Computed values

FeBiO4 [I41/a], at 6 GPa; vdW-DF-cx; magnetic moment: 0.50 μB per atom
cubic Heusler Ni2MnGa; TPSS; magnetic moment: 1.02 μB per atom; vs measured: saturation moment per atom 1.04 μB (L21, spontaneous magnetisation at 4.2 or 5 K)